CoAuTe4 (P2/m) was studied in r2SCAN+rVV10 (remark: metallic, and in good metals electrons carry most of the heat), where its bulk/shear modulus ratio equals 1.32, its speed of longitudinal sound waves equals 3.13 km s⁻¹, its transverse elastic wave velocity v$_{t}$ equals 1.92 km s⁻¹, its mean sound velocity v$_{m}$ equals 2.12 km s⁻¹, its characteristic Debye temperature Θ equals 215 K and its amorphous limit of the lattice thermal conductivity equals 0.45 W/m·K.